YBO2Te [Cmc21]
functional: r2SCAN
Y-projected ⟨ωph⟩: 151 1/cm
B-projected ⟨ωph⟩: 919 1/cm
O-projected ⟨ωph⟩: 532 1/cm
Te-projected ⟨ωph⟩: 97 1/cm

orthorhombic In₂Ga₃P₃S₃ [Pmm2], at 300 K
functional: r2SCAN
50% quantile of the κL-weighted phonon frequency distribution: 60 1/cm
90% quantile of the κL-weighted phonon frequency distribution: 132 1/cm